According to ωB97M-V//ωB97X-D3(BJ), gaseous Rh(EtCp)(C2H4) (name: (ethylcyclopentadienyl)(ethylene)rhodium) has a contribution of rhodium 4d atomic orbitals to the molecular orbital holding the excess electron in the relaxed anion of 57 %, a contribution of carbon 2p atomic orbitals to the molecular orbital holding the excess electron in the relaxed anion of 33 %, a contribution of rhodium 5s atomic orbitals to the molecular orbital holding the excess electron in the relaxed anion of 6 % and a root-mean-square (RMS) radius of the orbital occupied by the extra electron in the geometry-optimized anion of 1.8 angstrom.
According to ωB97M-V//ωB97X-D3(BJ), gaseous Rh(MeCp)(CO) (name: carbonyl(methylcyclopentadienyl)rhodium) has a contribution of rhodium 4d atomic orbitals to the molecular orbital holding the excess electron in the relaxed anion of 44 %, a contribution of carbon 2p atomic orbitals to the molecular orbital holding the excess electron in the relaxed anion of 29 %, a contribution of rhodium 5s atomic orbitals to the molecular orbital holding the excess electron in the relaxed anion of 18 % and a root-mean-square (RMS) radius of the orbital occupied by the extra electron in the geometry-optimized anion of 1.9 angstrom.
According to ωB97M-V//ωB97X-D3(BJ), gaseous RhH(OAc)2 (name: bis(acetato)hydridorhodium) has a contribution of rhodium 4d atomic orbitals to the molecular orbital holding the excess electron in the relaxed anion of 89 %, a contribution of oxygen 2p atomic orbitals to the molecular orbital holding the excess electron in the relaxed anion of 8 % and a root-mean-square (RMS) radius of the orbital occupied by the extra electron in the geometry-optimized anion of 1.2 angstrom.
At the ωB97M-V//ωB97X-D3(BJ) level, gaseous RhMeF2 (name: difluoro(methyl)rhodium) shows a contribution of rhodium 4d atomic orbitals to the molecular orbital holding the excess electron in the relaxed anion of 79 %, a contribution of fluorine 2p atomic orbitals to the molecular orbital holding the excess electron in the relaxed anion of 10 %, a contribution of rhodium 5s atomic orbitals to the molecular orbital holding the excess electron in the relaxed anion of 6 % and a root-mean-square (RMS) radius of the orbital occupied by the extra electron in the geometry-optimized anion of 1.2 angstrom.
According to ωB97M-V//ωB97X-D3(BJ), gaseous RhBr4 (name: rhodium tetrabromide) (remark: a ground state's spin is unsure) has a contribution of rhodium 4d atomic orbitals to the molecular orbital holding the excess electron in the relaxed anion of 59 %, a contribution of bromine 4p atomic orbitals to the molecular orbital holding the excess electron in the relaxed anion of 41 % and a root-mean-square (RMS) radius of the orbital occupied by the extra electron in the geometry-optimized anion of 1.9 angstrom.
According to ωB97M-V//ωB97X-D3(BJ), gaseous Rh(PMe3) (name: (trimethylphosphine)rhodium) (remark: more diffuse functions might bind the anion more; the ion is at best metastable) has a contribution of rhodium 4d atomic orbitals to the molecular orbital holding the excess electron in the relaxed anion of 98 % and a root-mean-square (RMS) radius of the orbital occupied by the extra electron in the geometry-optimized anion of 1.1 angstrom.
At the ωB97M-V//ωB97X-D3(BJ) level, gaseous RhHCl (name: chlorohydridorhodium) shows a contribution of rhodium 4d atomic orbitals to the molecular orbital holding the excess electron in the relaxed anion of 93 %, a contribution of chlorine 3p atomic orbitals to the molecular orbital holding the excess electron in the relaxed anion of 7 % and a root-mean-square (RMS) radius of the orbital occupied by the extra electron in the geometry-optimized anion of 1.2 angstrom.
At the ωB97M-V//ωB97X-D3(BJ) level, gaseous RhH(PF3)2 (name: hydridobis(trifluorophosphine)rhodium) shows a contribution of rhodium 4d atomic orbitals to the molecular orbital holding the excess electron in the relaxed anion of 33 %, a contribution of hydrogen 1s atomic orbitals to the molecular orbital holding the excess electron in the relaxed anion of 24 %, a contribution of phosphorus 3p atomic orbitals to the molecular orbital holding the excess electron in the relaxed anion of 22 %, a contribution of fluorine 2p atomic orbitals to the molecular orbital holding the excess electron in the relaxed anion of 5 %, an excess-electron orbital weight outside the occupied free-atom shells (relaxed anion) of 11 % and a root-mean-square (RMS) radius of the orbital occupied by the extra electron in the geometry-optimized anion of 2.0 angstrom.
At the ωB97M-V//ωB97X-D3(BJ) level, gaseous RhBr3 (name: rhodium tribromide) (remark: a ground state's spin is unsure) shows a contribution of rhodium 4d atomic orbitals to the molecular orbital holding the excess electron in the relaxed anion of 72 %, a contribution of bromine 4p atomic orbitals to the molecular orbital holding the excess electron in the relaxed anion of 28 % and a root-mean-square (RMS) radius of the orbital occupied by the extra electron in the geometry-optimized anion of 1.7 angstrom.
According to ωB97M-V//ωB97X-D3(BJ), gaseous RhH(chd) (name: (1,3-cyclohexadiene)hydridorhodium) has a contribution of rhodium 4d atomic orbitals to the molecular orbital holding the excess electron in the relaxed anion of 55 %, a contribution of carbon 2p atomic orbitals to the molecular orbital holding the excess electron in the relaxed anion of 37 %, an excess-electron orbital weight outside the occupied free-atom shells (relaxed anion) of 5 % and a root-mean-square (RMS) radius of the orbital occupied by the extra electron in the geometry-optimized anion of 1.8 angstrom.
According to ωB97M-V//ωB97X-D3(BJ), gaseous RhCp(CO)(SMe2) (name: carbonyl(cyclopentadienyl)(dimethyl sulfide)rhodium) has a contribution of rhodium 4d atomic orbitals to the molecular orbital holding the excess electron in the relaxed anion of 47 %, a contribution of carbon 2p atomic orbitals to the molecular orbital holding the excess electron in the relaxed anion of 21 %, a contribution of sulfur 3p atomic orbitals to the molecular orbital holding the excess electron in the relaxed anion of 10 %, a contribution of rhodium 5s atomic orbitals to the molecular orbital holding the excess electron in the relaxed anion of 9 %, a contribution of carbon 2s atomic orbitals to the molecular orbital holding the excess electron in the relaxed anion of 5 % and a root-mean-square (RMS) radius of the orbital occupied by the extra electron in the geometry-optimized anion of 2.1 angstrom.
At the ωB97M-V//ωB97X-D3(BJ) level, gaseous Rh(CO)(CNMe) (name: carbonyl(methyl isocyanide)rhodium) shows a contribution of rhodium 4d atomic orbitals to the molecular orbital holding the excess electron in the relaxed anion of 71 %, a contribution of rhodium 5s atomic orbitals to the molecular orbital holding the excess electron in the relaxed anion of 24 % and a root-mean-square (RMS) radius of the orbital occupied by the extra electron in the geometry-optimized anion of 1.4 angstrom.
According to ωB97M-V//ωB97X-D3(BJ), gaseous RhBr (name: rhodium monobromide) has a contribution of rhodium 4d atomic orbitals to the molecular orbital holding the excess electron in the relaxed anion of 50 %, a contribution of rhodium 5s atomic orbitals to the molecular orbital holding the excess electron in the relaxed anion of 47 % and a root-mean-square (RMS) radius of the orbital occupied by the extra electron in the geometry-optimized anion of 1.8 angstrom.
At the ωB97M-V//ωB97X-D3(BJ) level, gaseous RhH(CO)2 (name: dicarbonylhydridorhodium) shows a contribution of rhodium 4d atomic orbitals to the molecular orbital holding the excess electron in the relaxed anion of 29 %, a contribution of carbon 2p atomic orbitals to the molecular orbital holding the excess electron in the relaxed anion of 18 %, a contribution of rhodium 5s atomic orbitals to the molecular orbital holding the excess electron in the relaxed anion of 16 %, a contribution of carbon 2s atomic orbitals to the molecular orbital holding the excess electron in the relaxed anion of 11 %, a contribution of hydrogen 1s atomic orbitals to the molecular orbital holding the excess electron in the relaxed anion of 8 % and a contribution of oxygen 2p atomic orbitals to the molecular orbital holding the excess electron in the relaxed anion of 7 %.
According to ωB97M-V//ωB97X-D3(BJ), gaseous RhBr(CO) (name: bromo(carbonyl)rhodium) has a contribution of rhodium 4d atomic orbitals to the molecular orbital holding the excess electron in the relaxed anion of 54 %, a contribution of rhodium 5s atomic orbitals to the molecular orbital holding the excess electron in the relaxed anion of 37 % and a root-mean-square (RMS) radius of the orbital occupied by the extra electron in the geometry-optimized anion of 1.6 angstrom.